Computed values

r2SCAN gives AlSeF$_{7}$ in P1, No. 1 a shear modulus of 9 GPa and a Young's modulus of 22 GPa.
r2SCAN gives intermetallic WMn$_{2}$ in P6$_{3}$/mmc, No. 194 a shear modulus of 120 GPa and a Young's modulus of 288 GPa.
r2SCAN predicts that β-V$_{3}$S has a shear modulus of 101 GPa and a Young's modulus of 263 GPa.
r2SCAN predicts that VMnSi (vanadium manganese silicide) in P-62m, No. 189 has a shear modulus of 95 GPa and a Young's modulus of 234 GPa.